{"compound": "Ti2GeN", "space_group": "No. 194", "method": "r²SCAN", "states at the Fermi level [per eV per atom]": 0.50}